Computed values

* isolated neutral Mg–Au atom pair, lowest electronic state found, classical scattering, repulsive part of the potential, Mg projectile on a stationary Au target, lab-frame energy: scalar-relativistic r²SCAN (remark: not checked against measurements) nuclear stopping cross section (at 112 eV) 86.4 eV Å², nuclear stopping cross section (at 337 eV) 157 eV Å², nuclear stopping cross section (at 1123 eV) 270 eV Å², nuclear stopping cross section (at 3370 eV) 406 eV Å²
* isolated neutral Te–Pt atom pair, lowest electronic state found, classical scattering, repulsive part of the potential, Pt projectile on a stationary Te target, lab-frame energy: scalar-relativistic r²SCAN (remark: not checked against measurements) nuclear stopping cross section (at 253 eV) 687 eV Å², nuclear stopping cross section (at 759 eV) 1380 eV Å², nuclear stopping cross section (at 2529 eV) 2680 eV Å², nuclear stopping cross section (at 7587 eV) 4530 eV Å²